Computed values

Si, Al–Ni defect pair (Al_Si–Ni_i), q = -1, point group Cs by r2SCAN -> mean Al–Si distance over 2 neighbors of the defect Al atom in a 64-site cell with one k-point 2.391 angstrom, net spin magnetic moment 0 μB